indium aluminum antimonide (In₄AlSb₅) (R3m); vdW-DF2 (remark: doubtful: it includes the strain energy of another functional's geometry); formation energy -0.06 eV/atom
SnSiGe2 (R3m), (11-20) surface, 8.2 Å film, hydrogen-capped; r2SCAN; calculated band gap 1.33 eV
tausonite (SrTiO₃), Ta_Ti defect, 1/7 substitution; mBJ (remark: doubtful); net spin moment of the cell 0.384 μB; largest spin moment on one atom 0.060 μB
L10 PtPd, (001) biaxial strain, ε∥ = -0.75%; PBE; lattice constant a 2.772 Å; lattice constant c 3.986 Å
SnGeSi (P3m1), V_Si (q = 0) defect (next to 4 Sn), supercell of 24 atoms; PBEsol; mean outward shift of the defect site's first shell of neighbours -0.229 Å; largest shift of a host atom 0.451 Å
delta-MoN (P6₃mc), O_N defect (site 2 of 2), dopant: O, 4.17%; PBEsol; lattice constant a 5.679 Å; lattice constant c 5.634 Å; mean distance from the doped site to its 6 nearest neighbours 2.220 Å; change in volume per atom 0.152 %
scandium indium nitride (Sc₃In₂N₅) (Immm), (010)-oriented surface, 4.6 Å thick film; PBEsol; ionization potential 4.15 eV
BaAg2SnSe4 (I222), neutral Ba vacancy, 32-atom cell, from the pure elements; SCAN (remark: doubtful: it includes the strain energy of another functional's geometry); formation energy 6.20 eV
TiZrS4 (P-3m1), P substituting for S (site 1 of 4), 3.12% P; r2SCAN+D3(BJ); lattice constant a 3.550 Å; lattice constant c 22.76 Å; mean distance from the doped site to its 3 nearest neighbours 2.457 Å; change in volume per atom -0.876 %
Ti₂SiGe (P2₁/m), (010)-oriented surface, 7.3 Å thick film; PBEsol; density of states within about 0.2 eV of the Fermi level 0.712 states/eV per atom
half-Heusler NiMnSb (F-43m), (110)-oriented surface, 6.2 Å thick film; PBEsol; density of states within about 0.2 eV of the Fermi level 0.394 states/eV per atom; spin polarisation near the Fermi level 26.64 %; largest spin moment on one atom 3.752 μB
HfZr₃CN₃ (Amm2), V_C (q = 0) defect, supercell of 32 atoms; r2SCAN; density of states within about 0.4 eV of the Fermi level 0.295 states/eV per atom
TeO₂, film, in (001) orientation,, around 9 angstroms thick, outermost tellurium swapped out for silicon; PBE; calculated band gap 2.78 eV
SiSn (Pmma), (100)-oriented surface, 16.6-Å-thick slab passivated with hydrogen; HSE06; calculated band gap 1.18 eV
PtSTe (P3m1), 2D form, 2-layer stack; LDA (remark: doubtful); density of states within about 0.2 eV of the Fermi level 0.193 states/eV per atom
SiO2, (100) film, about 13 Å thick; PBE; calculated band gap 4.60 eV